compound  case  functional  remark  out-of-plane polar cation-anion offset in cation plane 7 [Å]  out-of-plane polar cation-anion offset in cation plane 8 [Å]
zero-bias junction of w-Al₀.₆₇Sc₀.₃₃N(0001) with Ti-terminated TiN(111) on both sides  8 cation planes thick, ordered alloy with zigzag chains of the rarer cation, rock-salt TiN strained to fit the film, abrupt single-domain model, polarized from bottom to top, with one added N atom in the layer of cation plane 3 from the bottom, one per 55 Å², neutral cell, planes counted from the interface that the polarization points away from  r2SCAN+rVV10  not checked against measurements; the electrode is strained by up to 5.6%  0.50  0.54